formula, functional, remark, result
Cu₃Au(110)/Cr(110), r²SCAN+rVV10, -, work of separation (WoS) 3.74 J m⁻²; minimum atom–atom distance between film and substrate 2.47 Å; contact potential difference -0.35 eV
"Ga₀.₅Al₀.₅Sb–AlSb heterointerface, strained to GaSb (001)", HSE06+SOC, -, conduction band lineup (second layer measured from the first layer) 0.044 eV; valence band lineup (first layer measured from the second layer) 0.228 eV; computed energy gap of the first layer 1.184 eV; computed energy gap of the second layer 1.456 eV
LaSe contact to AlGaN₂(0001̄), DFT (r2SCAN), -, interface energy 1.12 J m⁻²
Pnma Ir2Si(010) on P63/mmc MoS2(0001), r²SCAN+rVV10 with HSE06 band edges, this method failed a lab check: a barrier's change between two metals on one substrate, ΦBn 0.63 eV; ΦBp 0.82 eV
CrSi contact to β-Ga₂O₃(001), r²SCAN with HSE06 band edges, this method failed its lab check, ΦBn 0.61 eV; ΦBp 3.57 eV
BaF₂(111)/TiC(100), r²SCAN+rVV10, this method missed its lab check, "film material's bulk static relative permittivity normal to the interface 7.33; bulk ε∞,zz of the film material (z along the film normal) 2.30"
PbZrO₃(001) (distorted by relaxation)/TiAl(110), r²SCAN+rVV10, carriers leaked into the film; this method missed its lab check, out-of-plane high-frequency dielectric constant of the film 5.76
Pd(001) deposited on Si₂N₂O(010), r²SCAN+rVV10 with HSE06 band edges, -, ΦBn 4.49 eV